## the reaction TiCl2* → TiCl* + Cl* on Si-terminated TiSi(210) (axes b < c < a)
r²SCAN+rVV10//rev-vdW-DF2 results
remark: this method puts whole depositions too far uphill
reaction energy relative to isolated adsorbed species, without coadsorbate interactions: 1.03 eV

## amorphous In-Ga-Zn oxide (In:Ga:Zn = 1:1:2), O atom (bonded to 2 In and 2 Zn; 3.24 Å from the defect) at interstitial H (charge +1; as a hydroxyl; nearest metals Zn at 2.3 Å, Zn at 2.5 Å, Ga at 2.5 Å, In at 2.9 Å and Ga at 3.0 Å)
LAK on r²SCAN geometries results
remark: such values missed their lab check; a learned potential made the glass; the sign means little, as η is near 1
nuclear quadrupole coupling constant C_Q of ¹⁷O: 1.52 MHz

## Rh (Fm-3m, cubic), freestanding 1.1-nm-thick (111)-oriented thin film, 5 ML thick
PBEsol on rescaled r²SCAN geometries results
remark: not checked against measurements
E − E_bulk per atom at 0 K: 0.372 eV per atom
surface excess energy based on nominal area at 0 K: 2.41 J/m2

## amorphous InGaZnO4, Zn atom (bonded to 4 O; 2.46 Å from the defect) at interstitial H (charge -1; as H on metal; nearest metals Zn at 1.7 Å, Zn at 1.8 Å, In at 2.2 Å, Zn at 2.5 Å and In at 3.2 Å)
r²SCAN results
remark: such values missed their lab check; a learned potential made the glass; usually not the lowest form at this charge
⁶⁷Zn quadrupole coupling constant (C_Q): -12.3 MHz
quadrupole asymmetry parameter η: 0.68